Simulation summary

An H atom (of a hydroxyl; nearest O at 0.981 and 2.16 Å; its O has Ga at 1.97 Å (which has 4 O), In at 2.14 Å (5 O), Zn at 2.47 Å (4 O)) at interstitial H (charge +1; as a hydroxyl; nearest metals Ga at 2.4 Å, In at 2.7 Å, Zn at 2.9 Å, In at 2.9 Å and Zn at 3.2 Å) in low-density a-InGaZnO₄ (ρ = 4.75 g/cm³) was studied in r2SCAN (remark: such values missed their lab check, which had only other elements; a learned potential made the glass), where its ²H quadrupolar coupling constant (C_Q) equals 0.249 MHz and its asymmetry parameter of the nuclear quadrupole interaction equals 0.09.